Simulation summary

With r2SCAN+rVV10, we obtain for the band of the antisymmetric C-H stretch of CH3 bonded to O (the lower in wavenumber of 2 such; one mode per cell) at the reacting site after the step O-H* + O-Hf(OMe)3* → (O)2Hf(OMe)2* + MeOH (earlier: Hf(OMe)4 monomer binds at O-H and loses OMe as MeOH) on a-SiO2 with 4.1 surface OH sites per nm² (cell area 1.5 nm²) (remark: such values missed their lab check in r2SCAN+rVV10; one small patch, and a learned potential made the glass; the product may have lower forms) a harmonic frequency ω of 3002 cm^-1, an anharmonic frequency (Morse estimate) of 2870 cm^-1 and a harmonic wavenumber after deuteration (H → D) of 2226 cm^-1.
With r²SCAN, we obtain for Sr on Hf's site next to interstitial H in HfO2 (Pca21) (charge -3, C1 symmetry, local vibrational mode: the 3rd highest of 3) a harmonic frequency ω of 1147 cm^-1 and a harmonic vibrational frequency of the deuterated defect (H → D) of 852 cm^-1.